Simulation summary

According to r2SCAN+rVV10, CrP2Se6 [R3, No. 146] has a cell volume per atom of 24.3 Å^3/atom.

According to HSE06 + spin-orbit coupling, holes in MgBeSn2As4 [I-4] has a peak relaxation-time-normalized power factor at 300 K of 7.5 ×10¹⁰ W/(m K² s), a peak relaxation-time-normalized power factor at 600 K of 28 ×10¹⁰ W/(m K² s) and a peak relaxation-time-normalized power factor at 900 K of 56 ×10¹⁰ W/(m K² s).

At the r2SCAN+rVV10 level, YAgP2Se6 [P-31c, No. 163] shows a wavenumber shift per unit pressure of the highest-lying mode of 1.8 cm-1/GPa, a −∂ln ν/∂ln V for the topmost phonon mode of 0.09, a minimum mode Grüneisen parameter for frequencies at or above 50 cm-1 of -0.1 and a bulk modulus of 23 GPa.

At the r2SCAN+U level, SrMn3(PO4)3 [Imma, No. 74] shows a phonon free energy at 50 K of 85 meV per atom, a phonon free energy at 100 K of 83 meV per atom, a phonon free energy at 200 K of 75 meV per atom, a phonon free energy at 298 K of 60 meV per atom, a phonon free energy at 600 K of -17 meV per atom and a phonon free energy at 1000 K of -173 meV per atom.

According to DFT-r2SCAN, A-type Lu2O3 [P-3m1] has a specific heat at constant volume at 298 K of 0.253 J/g·K.

According to DFT-r2SCAN, La2NTeF [I-4m2, No. 119] (at T = 300 K) has a median speed of heat-carrying phonons along the highest-κ direction of 1.6 km s⁻¹ and a median heat-carrier lifetime in the most thermally conductive direction of 7.0 ps.

At the DFT-r2SCAN level, IrAsP [P21/c] shows a temperature coefficient of the valence band edge at 300 K (fixed lattice) of 0.16 meV/K, a zero-point renormalization of the valence band maximum at fixed lattice parameters of 35 meV and a fixed-lattice ΔE_VBM(300 K) of 66 meV.

According to r2SCAN + spin-orbit coupling, BiGeTe3 [P-31m] (remark: The undoped crystal's own electrons and holes change the coefficient by 10 μV/K or more up to 10¹⁸ per cm³ at 300 K, up to 10¹⁹ at 600 K and up to 10²⁰ at 900 K, and the second set's often at heavier doping and lower temperature too. Those values, of which some even have their sign reversed, hang on the gap, and on giving electrons and holes the same relaxation time. r2SCAN usually makes a gap too narrow. HSE06 gives these bands a gap of 0.08 eV) has an intrinsic electrical conductivity in the a direction divided by the relaxation time at 300 K of 0.21 ×10¹⁸ per Ω m s, an intrinsic electrical conductivity in the a direction divided by the relaxation time at 600 K of 1.1 ×10¹⁸ per Ω m s, an intrinsic electrical conductivity in the a direction divided by the relaxation time at 900 K of 2.7 ×10¹⁸ per Ω m s, a ratio of c-axis electrical conductivity to relaxation time at 300 K without doping of 0.11 ×10¹⁸ per Ω m s, a ratio of c-axis electrical conductivity to relaxation time at 600 K without doping of 0.46 ×10¹⁸ per Ω m s and a ratio of c-axis electrical conductivity to relaxation time at 900 K without doping of 1.4 ×10¹⁸ per Ω m s.

According to r2SCAN + spin-orbit coupling, holes in Bi2O2Se [I4/mmm] (remark: The undoped crystal's own electrons and holes change the coefficient by 10 μV/K or more up to 10¹⁸ per cm³ at 600 K and up to 10¹⁹ at 900 K, and the second set's often at heavier doping and lower temperature too. Those values, of which some even have their sign reversed, hang on the gap, and on giving electrons and holes the same relaxation time. r2SCAN usually makes a gap too narrow. HSE06 gives these bands a gap of 0.82 eV) has a Seebeck coefficient at 900 K and a carrier concentration of 1e+18 cm⁻³ of -115 μV/K, a Seebeck coefficient at 900 K and a carrier concentration of 1e+19 cm⁻³ of 331 μV/K, a Seebeck coefficient at 900 K and a carrier concentration of 1e+20 cm⁻³ of 389 μV/K and a Seebeck coefficient at 900 K and a carrier concentration of 1e+21 cm⁻³ of 207 μV/K.

According to r2SCAN+U, MgTi4O8 [P1, No. 1] (remark: without LO-TO splitting) has a highest Γ-point phonon frequency of 769 cm^-1.

At the HSE06 + spin-orbit coupling level, BiInS3 [P21/m] shows an undoped electrical conductivity over relaxation time along the best-conducting direction at 900 K of 0.0033 ×10¹⁸ per Ω m s, a σ/τ (no doping, second principal direction, T = 900 K) of 0.0021 ×10¹⁸ per Ω m s and an undoped σ/τ along the least conducting axis at 900 K of 0.00067 ×10¹⁸ per Ω m s.

According to r2SCAN+U, Bi2CoRuO8 [Cmmm, No. 65] (at T = 300 K) has a third-order force as a percentage of the second-order force for classical thermal displacements of 15, a four-phonon percentage of the total scattering rate of heat-carrying phonons of 6 and a percentage contribution of tunneling to thermal conductivity of 2.